Simulation summary

At the GGA-PBEsol level, the (100) surface of BaPtSi3 (I4mm) (4.4 Å film) shows a work function of 3.55 eV.